Computed values

crystal  space group  theory  calculated bandgap [eV]
HfSi2C3  P3m1, #156  r²SCAN  1.22